Calculated properties

When SiO2 in Cc (at 2 GPa) is calculated with PBEsol (remark: doubtful), the hole conductivity effective mass (directional harmonic mean) is 2.696 m_0.
We ran optB88-vdW on AgAl5S8 in F-43m (pressurized to 9 GPa) and found that its hole conductivity effective mass (directional harmonic mean) is 0.932 m_0.
We ran LAK on Ga3Al2InN6 in P31m and found that its hole conductivity effective mass (directional harmonic mean) is 0.553 m_0.
When ordered Sn0.5Si0.5C in P3m1 is calculated with PBEsol, the hole conductivity effective mass (directional harmonic mean) is 0.465 m_0, the VRH shear modulus G is 115.8 GPa, the E_Hill is 283.0 GPa, the C11 is 332.1 GPa and the C12 is 96.28 GPa.
We ran PBEsol+D3 on defect chalcopyrite CdGa2Se4 in I-4 (-1.5% biaxial strain in the (001) plane) and found that its hole conductivity effective mass (directional harmonic mean) is 0.282 m_0.
We ran GLLB-SC on Cs2LiBiBr6 in Fm-3m (+1% uniaxial strain along [111], other dimensions held) and found that its hole conductivity effective mass (directional harmonic mean) is 1.598 m_0.
When chalcopyrite copper aluminum sulfide is calculated with PBEsol, the hole conductivity effective mass (directional harmonic mean) is 0.636 m_0. Measurements on it find a hole mass of 1.1 m_e (single crystal, heavy holes, topmost valence band V1, from exciton translation mass 1.0-1.3, exciton reflectivity analysis).
When spinel MgRh2O4 in Fd-3m is calculated with PBEsol, the hole conductivity effective mass (directional harmonic mean) is 2.778 m_0.